r2SCAN-D4/SMD//B3LYP-D4 with no outer waters predicts that the aqueous equilibrium [FeF(H2O)5]²⁺ + F⁻ ⇌ [FeF2(H2O)4]⁺ + H2O (remark: the same calculation in ωB97M-V/SMD missed its lab check; the method's mean absolute error on like measurements is 8.8 log units) has a log10 of the binding constant at 25 °C of 24.2.

ωB97M-V/SMD//B3LYP-D4 with no outer waters gives [Ru(H2O)6]³⁺ + CH4N2S ⇌ [Ru(CH4N2S)(H2O)5]³⁺ + H2O in water (ligand, in any protonation state: thiourea) (remark: this method missed its lab check; the method's mean absolute error on like measurements is 8.1 log units) a log10 of the binding constant at 25 °C of 8.9 and a standard Gibbs energy of reaction at 25 °C of -50.9 kJ/mol.

ωB97M-V/SMD//B3LYP-D4 with no outer waters gives the aqueous complexation of the [Cu(CH2N5)(H2O)5]⁺ cation by the CH2N5⁻ anion to produce [Cu(CH2N5)2(H2O)3] + 2 H2O (ligand, in any protonation state: 5-aminotetrazolate) (remark: this method missed its lab check; the method's mean absolute error on like measurements is 8.1 log units) a log10 of the binding constant at 25 °C of 7.5 and a standard Gibbs energy of reaction at 25 °C of -42.5 kJ/mol.

LC-ωPBE-D3(BJ)/SMD//B3LYP-D4 with no outer waters predicts that the ligand substitution [Sc(H2O)7]³⁺ + H2PO4⁻ → [Sc(H2PO4)(H2O)5]²⁺ + 2 H2O in water (ligand, in any protonation state: phosphate) (remark: the same calculation in ωB97M-V/SMD missed its lab check; the method's mean absolute error on like measurements is 8.8 log units) has a log10 of the binding constant at 25 °C of 12.9.